+3.2%-strained Pt(1 ML)/Pd(111) surface with adsorbed oxygen
functional: the mean of r2SCAN and BEEF-vdW
O chemisorption energy at 1/4 ML: -1.43 eV
energy change on swapping the surface and subsurface layers under oxygen: -0.086 eV/atom

oxygen on Al(111) at -4.5% strain
functional: r2SCAN (VASP, free layers: 3, k points: 12, layers: 6)
O chemisorption energy at 1/4 ML: -4.54 eV
frequency of the oxygen vibration normal to the surface at 1/4 ML coverage: 443 cm^-1

oxygen on Re(0001) at +2% strain
functional: r2SCAN (our DFT code, cutoff ev: 700)
O chemisorption energy at 1/4 ML: -4.01 eV
ΔE_ads(O, 1/4 → 1/2 ML): -3.98 eV

chemisorbed oxygen on Co(0001) with +1% lattice strain
functional: HSE06 (our DFT code, free layers: 2, layers: 4)
O chemisorption energy at 1/4 ML: -2.80 eV
work function shift at 1/4 ML coverage: 1.15 eV

O adlayer on a monolayer Tc film atop Rh on the Re(0001) substrate
functional: r2SCAN (VASP, free layers: 2, k points: 12, layers: 6, spin orbit: False)
O chemisorption energy at 1/4 ML: -4.01 eV
work function shift at 1/4 ML coverage: -0.08 eV

oxygen on a monolayer of Fe on Ni(111) at +3% strain
functional: the mean of r2SCAN and BEEF-vdW
O chemisorption energy at 1/4 ML: -3.36 eV
frequency of the oxygen vibration normal to the surface at 1/4 ML coverage: 504 cm^-1
energy change on swapping the surface and subsurface layers under oxygen: 0.21 eV/atom

oxygen on the (0001) face of rhenium with a layer of copper just beneath the top atomic layer
functional: r2SCAN (VASP, free layers: 3, k points: 12, layers: 6)
O chemisorption energy at 1/4 ML: -3.76 eV
frequency of the oxygen vibration normal to the surface at 1/4 ML coverage: 525 cm^-1

oxygen on the (111) face of aluminum with a layer of rhodium just beneath the top atomic layer
functional: the mean of r2SCAN and BEEF-vdW
O chemisorption energy at 1/4 ML: -4.44 eV
work function shift at 1/4 ML coverage: 0.27 eV
energy change on swapping the surface and subsurface layers under oxygen: 2.3 eV/atom

O adsorbed on an Al/Mo/Al(111) sandwich structure strained by +2%
functional: HSE06 (our DFT code, free layers: 2, k points: 12, layers: 4)
O chemisorption energy at 1/4 ML: -4.17 eV
work function shift at 1/4 ML coverage: -0.05 eV

O adsorbed on a Ni/Cu/Ni(111) sandwich structure strained by +2%
functional: the mean of r2SCAN and BEEF-vdW
O chemisorption energy at 1/4 ML: -2.70 eV
ΔE_ads(O, 1/4 → 1/2 ML): -1.66 eV
differential adsorption energy of oxygen on going from 1/2 to 1 monolayer: -0.09 eV
work function shift at 1/4 ML coverage: 0.77 eV
frequency of the oxygen vibration normal to the surface at 1/4 ML coverage: 497 cm^-1
energy change on swapping the surface and subsurface layers under oxygen: 0.39 eV/atom

O adsorbed on an Os/Ir/Os(0001) sandwich structure strained by +2%
functional: the mean of r2SCAN and BEEF-vdW
O chemisorption energy at 1/4 ML: -2.81 eV
ΔE_ads(O, 1/4 → 1/2 ML): -2.32 eV
differential adsorption energy of oxygen on going from 1/2 to 1 monolayer: -1.69 eV
work function shift at 1/4 ML coverage: -0.02 eV
frequency of the oxygen vibration normal to the surface at 1/4 ML coverage: 485 cm^-1
energy change on swapping the surface and subsurface layers under oxygen: 0.030 eV/atom